First-principles data

CsRbKIrBr6 [F-43m, cubic] by AM05 (remark: doubtful: the cell and its end members may not have kept one structure) -> ΔH_mix relative to Cs2KIrBr6 (Fm-3m) and Rb2KIrBr6 (Fm-3m) 0.274 meV/atom